{"compound": "Ge dangling bond back-bonded to two Ge and one O near the GeO2/Ge(001) interface", "system": "z = 0.8 Å into Ge, with z = 0 at interface 1", "method": "hybrid DFT (HSE06)", "remark": "one site in one model; one charge is only metastable; this method failed its lab check on Si and SiC", "(+1/0) charge transition level above the Ge VBM [eV]": -0.04}
{"compound": "Ge dangling bond back-bonded to two Ge and one O near the Al2O3/Ge(001) interface", "system": "interface 1 (Al2O3 on the upper Ge(001) face), 0.8 Å into the Ge", "method": "hybrid DFT (HSE06)", "remark": "one site in one model; this method failed its lab check on Si and SiC", "(0/-1) charge transition level above the Ge VBM [eV]": 0.10, "E_CBM(Ge) − ε(0/-1) [eV]": 0.57, "Fermi level above the amorphous Al2O3 VBM at which charge states 0 and -1 have equal formation energy [eV]": 2.38, "CTL (0/-1) depth below the a-Al2O3 CBM [eV]": 3.06}
{"compound": "a Ge dangling bond (backed by three Ge) near the interface of HfO2 on Ge(001)", "system": "0.4 Å into the Ge from interface 1, the upper (001) face of Ge against HfO2", "method": "hybrid DFT (HSE06)", "remark": "one site in one model; one charge is only metastable; a nearby site is lower; a lower state of another sort isn't counted; this method failed its lab check on Si and SiC", "(+1/0) charge transition level above the Ge VBM [eV]": -0.27, "E_CBM(Ge) − ε(+1/0) [eV]": 0.93, "Fermi level above the amorphous HfO2 VBM at which charge states +1 and 0 have equal formation energy [eV]": 1.62, "CTL (+1/0) depth below the a-HfO2 CBM [eV]": 3.94}
{"compound": "a Si dangling bond (backed by two O and one Ge) near the interface of SiO2 on Ge(001)", "system": "1.1 Å into the amorphous SiO2 from interface 2", "method": "TASK", "remark": "one site in one model; one charge is only metastable; a nearby site is lower; a lower state of another sort isn't counted; the same calculation in HSE06 missed its lab check", "(+1/0) charge transition level above the Ge VBM [eV]": 0.78, "(0/-1) charge transition level above the Ge VBM [eV]": 0.96}